DFT results

Mo at the Σ3(112)[1-10] symmetric tilt GB in fcc Cu (replacing Cu, 3.19 solute atoms per nm²) was studied in r²SCAN (remark: the functionals differ on the solute's moment), where its magnetic moment of the Mo solute equals 0.60 μ_B.